First-principles data

crystal; symmetry; method; volume [Å³/atom]
BaGe4Ir4Th; P4/mmm; r2SCAN; 19.6